NiAg2Cu2Al5 in Cm; r²SCAN; average distance from the Ni site to its 11 nearest neighbors: 2.613 Å